compound & symmetry & system & functional & result & experiment \\
\hline
Si: silicon with 1 B and 1 F added, and 3 Si removed, in charge state −1, structure fde0d0 & - & - & our DFT code (PBEsol) & energy from the start -0.58 eV & - \\
CdBr2 & P-3m1 & - & hybrid DFT (HSE06) & theoretical least direct gap 4.21 eV & CdBr2 (R-3m): band gap 4.5 eV \\
MoSi2 & Fddd & - & DFT (r2SCAN) & formation energy -0.38 eV per atom & MoSi2 (I4/mmm): formation enthalpy -31.48 kcal/mol (298 K) \\
ordered Rb$_{0.25}$K$_{0.75}$S & C2, monoclinic & - & r2SCAN+rVV10 & volume 32.0 Å³ per atom & - \\
AsSe$_{2}$Tl & P2$_{1}$ & - & hybrid DFT (HSE06) & theoretical least direct gap 1.92 eV & - \\
Li$_{2}$CdCl$_{4}$ & R$\bar{3}$m, rhombohedral & - & r2SCAN+rVV10 & formation energy -1.74 eV per atom & - \\
Ca$_{4}$SiN$_{4}$ & P2$_{1}$/c, monoclinic & - & DFT (r2SCAN) & density 3.04 g/cm³; energy above competing phases -8 meV/atom; cohesive energy 4.83 eV/atom & - \\
Cd(aminopyrazine)2SiF6 at −2% strain & - & - & r2SCAN-D4 & binding of CO2 46.0 kJ/mol; binding of C2H2 53.9 kJ/mol; binding of Xe 30.3 kJ/mol & - \\
Ba$_{8}$Ge$_{8}$H$_{3}$ & Cmm2, orthorhombic & (001) surface & r2SCAN+rVV10 & surface energy 0.47 J/m² & - \\
Cu$_{2}$O with 10^20.5 sodium dopant atoms per cubic centimetre, synthesized at 1100 °C with the anion share set to 0.55 & - & - & our DFT code (r2SCAN) & log10 of the compensating charge per cm³ 17.31 & - \\
LuNi2B2C & I4/mmm & (112) surface, no spin & DFT (r2SCAN) & surface energy 1.79 J/m² & - \\
(B, Zr)-codoped Σ5(310) GB in Ir & - & - & VASP (PBEsol) & boundary energy -0.542 J/m²; work of separation 5.37 J/m²; boundary expansion 1.21 Å & - \\
C15 NaPt2 & Fd-3m & (111) surface & DFT (r2SCAN) & surface energy 1.27 J/m² & - \\
Pt4Pb2Si & I4/mmm & (001) surface & PET-MAD, on a structure that it relaxed and DFT didn't & adsorption energy of COOH by a learned potential, which relaxed the structure 0.34 eV; adsorption energy of HCOO by a learned potential, which relaxed the structure -0.78 eV; adsorption energy of COOH less that of HCOO by a learned potential, which relaxed the structure 1.12 eV & - \\
BaAl$_{2}$ThN$_{4}$ & P2$_{1}$, monoclinic & - & r2SCAN+rVV10 & density 6.65 g/cm³; energy above competing phases 135 meV/atom; cohesive energy 5.86 eV/atom & - \\
β-ZrSi & - & (111) surface & r2SCAN+rVV10 & surface energy 1.83 J/m² & - \\